Calculated properties

According to MACE-MPA-0 (machine-learned potential), Fe3NiN in Pm-3m has a V/N of 11 Å^3/atom.

According to LDA, ordered Ti$_{0.5}$Hf$_{0.5}$O$_{2}$ in F$\bar{4}$3m, No. 216 (on the lattice of GeHfO4) has an ε(0) of 5. In experiments on unstrained Ti0.5Hf0.5O2 (Pbcn), the static permittivity is 33.3 (ceramic, quenched (high) form).